MgS, slab model of the (001) surface, about 10 Å thick | r²SCAN | E$_{vac}$ − E$_{CBM}$: 2.23 eV